Computed values

polar orthorhombic HfO2 (No. 29), interstitial C, lowest-energy structure on the migration pathway by PBEsol (remark: a rival form or path lies close; not checked against measurements) => min eig(P_ij), elastic dipole tensor, q = +4, E_F − E_VBM = 0 (positive for expansion) 7.0 eV, second-largest principal value of the elastic dipole tensor P_ij at q = +4 with the Fermi level at the valence band edge (positive sign for expansion) 19.5 eV, largest principal value of the elastic dipole tensor in charge state +4 with the Fermi level at the VBM (positive for lattice expansion) 24.5 eV
alpha-MoSi2 (No. 139), Cd substituting for Mo by RPBE (remark: not checked against measurements) => lowest eigenvalue of the elastic dipole tensor (positive for lattice expansion) 8.7 eV, intermediate eigenvalue of the elastic dipole tensor (positive for lattice expansion) 14.4 eV, elastic dipole tensor, max. principal value (> 0 for expansion) 14.4 eV
WC-type TaN, Sn substituting for Ta by PBEsol (remark: a doubtful electronic state; not checked against measurements) => lowest eigenvalue of the elastic dipole tensor (positive for lattice expansion) 7.3 eV, intermediate eigenvalue of the elastic dipole tensor (positive for lattice expansion) 7.3 eV, elastic dipole tensor, max. principal value (> 0 for expansion) 17.1 eV
monoclinic ZrO2 (No. 14), Ag substituting for Zr, ground-state structure at each charge state q by r2SCAN (remark: the supercell may bias an open shell's anisotropy; not checked against measurements) => min eig(P_ij), elastic dipole tensor, q = -2, E_F − E_VBM = 0 (positive for expansion) 2.5 eV, second-largest principal value of the elastic dipole tensor P_ij at q = -2 with the Fermi level at the valence band edge (positive sign for expansion) 9.3 eV, largest principal value of the elastic dipole tensor in charge state -2 with the Fermi level at the VBM (positive for lattice expansion) 14.6 eV
A-La2O3, interstitial C, lowest-energy structure on the migration pathway by PBEsol (remark: a rival form or path lies close; not checked against measurements) => min eig(P_ij), elastic dipole tensor, q = -2, E_F − E_VBM = 0 (positive for expansion) 12.5 eV, second-largest principal value of the elastic dipole tensor P_ij at q = -2 with the Fermi level at the valence band edge (positive sign for expansion) 17.4 eV, largest principal value of the elastic dipole tensor in charge state -2 with the Fermi level at the VBM (positive for lattice expansion) 17.4 eV
cubic BAs (F-43m), vacancy of As, in its lowest form at each charge by HSE06 (remark: the same atoms are lower as another defect; the spin is unsure; not checked against measurements) => min eig(P_ij), elastic dipole tensor, q = -1, E_F − E_VBM = 0 (positive for expansion) -5.3 eV, second-largest principal value of the elastic dipole tensor P_ij at q = -1 with the Fermi level at the valence band edge (positive sign for expansion) -0.6 eV, largest principal value of the elastic dipole tensor in charge state -1 with the Fermi level at the VBM (positive for lattice expansion) -0.6 eV
tetragonal ZrSiO4 (No. 141), interstitial H, lowest-energy structure on the migration pathway by HSE06 (remark: not checked against measurements) => min eig(P_ij), elastic dipole tensor, q = +1, E_F − E_VBM = 0 (positive for expansion) -0.6 eV, second-largest principal value of the elastic dipole tensor P_ij at q = +1 with the Fermi level at the valence band edge (positive sign for expansion) 2.6 eV, largest principal value of the elastic dipole tensor in charge state +1 with the Fermi level at the VBM (positive for lattice expansion) 5.8 eV
cubic Y2O3 (No. 206), complex formed by N substituting for O and F substituting for O, ground-state structure at each charge state q by r2SCAN (remark: the supercell may bias an open shell's anisotropy; not checked against measurements) => min eig(P_ij), elastic dipole tensor, q = +1, E_F − E_VBM = 0 (positive for expansion) 1.9 eV, second-largest principal value of the elastic dipole tensor P_ij at q = +1 with the Fermi level at the valence band edge (positive sign for expansion) 3.6 eV, largest principal value of the elastic dipole tensor in charge state +1 with the Fermi level at the VBM (positive for lattice expansion) 5.5 eV
InP, P-on-In antisite, ground-state structure at each charge state q by DD-r2SCAN => lowest principal elastic dipole moment at charge 0 (positive sign: defect expands the lattice) -8.3 eV, P_2 (q = 0), elastic dipole tensor eigenvalue with P_1 ≤ P_2 ≤ P_3 (positive for expansion) -8.3 eV, maximum eigenvalue of the elastic dipole tensor P_ij for q = 0 (positive = expansive) 1.3 eV
sapphire (Al2O3), interstitial Br, lowest-energy structure on the migration pathway by r2SCAN (remark: a rival form or path lies close; not checked against measurements) => min eig(P_ij), elastic dipole tensor, q = +1, E_F − E_VBM = 0 (positive for expansion) 29.0 eV, second-largest principal value of the elastic dipole tensor P_ij at q = +1 with the Fermi level at the valence band edge (positive sign for expansion) 44.9 eV, largest principal value of the elastic dipole tensor in charge state +1 with the Fermi level at the VBM (positive for lattice expansion) 51.9 eV
Si, B-vacancy complex, ground-state structure at each charge state q by HSE06 => lowest principal elastic dipole moment at charge 0 (positive sign: defect expands the lattice) -26.3 eV, P_2 (q = 0), elastic dipole tensor eigenvalue with P_1 ≤ P_2 ≤ P_3 (positive for expansion) -10.2 eV, maximum eigenvalue of the elastic dipole tensor P_ij for q = 0 (positive = expansive) -5.1 eV
GaN, interstitial Ni, ground-state structure at each charge state q by HSE06 (remark: not checked against measurements) => lowest principal elastic dipole moment at charge 0 (positive sign: defect expands the lattice) 14.6 eV, P_2 (q = 0), elastic dipole tensor eigenvalue with P_1 ≤ P_2 ≤ P_3 (positive for expansion) 14.9 eV, maximum eigenvalue of the elastic dipole tensor P_ij for q = 0 (positive = expansive) 18.6 eV
HfSiO4 (I41/amd), P on Si's site, in its lowest form at each charge by r2SCAN (remark: not checked against measurements) => min eig(P_ij), elastic dipole tensor, q = +1, E_F − E_VBM = 0 (positive for expansion) -5.7 eV, second-largest principal value of the elastic dipole tensor P_ij at q = +1 with the Fermi level at the valence band edge (positive sign for expansion) -1.7 eV, largest principal value of the elastic dipole tensor in charge state +1 with the Fermi level at the VBM (positive for lattice expansion) -1.7 eV
beta-Si3N4, complex formed by a N-site vacancy and a Si-on-N antisite, ground-state structure at each charge state q by HSE06 (remark: the supercell may bias an open shell's anisotropy; not checked against measurements) => min eig(P_ij), elastic dipole tensor, q = +1, E_F − E_VBM = 0 (positive for expansion) 4.8 eV, second-largest principal value of the elastic dipole tensor P_ij at q = +1 with the Fermi level at the valence band edge (positive sign for expansion) 17.9 eV, largest principal value of the elastic dipole tensor in charge state +1 with the Fermi level at the VBM (positive for lattice expansion) 25.6 eV
monoclinic InGaZnO4 (No. 10), complex formed by W substituting for In and N substituting for O, cation-ordered structure, lowest-energy configuration for each charge state by r2SCAN (remark: the supercell may bias an open shell's anisotropy; not checked against measurements) => min eig(P_ij), elastic dipole tensor, q = +1, E_F − E_VBM = 0 (positive for expansion) -3.5 eV, second-largest principal value of the elastic dipole tensor P_ij at q = +1 with the Fermi level at the valence band edge (positive sign for expansion) -3.0 eV, largest principal value of the elastic dipole tensor in charge state +1 with the Fermi level at the VBM (positive for lattice expansion) 5.2 eV
CuAu-type In0.5Ga0.5As, Cu substituting for Ga, ordered phase of the alloy, minimum-energy defect configuration at each q by DD-r2SCAN (remark: not checked against measurements) => min eig(P_ij), elastic dipole tensor, q = -2, E_F − E_VBM = 0 (positive for expansion) -3.3 eV, second-largest principal value of the elastic dipole tensor P_ij at q = -2 with the Fermi level at the valence band edge (positive sign for expansion) -3.3 eV, largest principal value of the elastic dipole tensor in charge state -2 with the Fermi level at the VBM (positive for lattice expansion) 1.4 eV